First-principles data

[B3LYP-D4/C-PCM with no outer waters] [Pt(OH)5(H2O)]⁻(aq), octahedral coordination, spin singlet: minimum Pt–OH bond distance = 1.967 Å, d_max(Pt–OH) = 2.022 Å, Pt–OH2 bond length = 2.113 Å
[B3LYP-D4/C-PCM with no outer waters] uncharged aqueous species [Pt(OH)4(H2O)2], octahedral coordination, spin singlet: minimum Pt–OH bond distance = 1.960 Å, d_max(Pt–OH) = 2.013 Å, Pt–OH2 bond length = 2.110 Å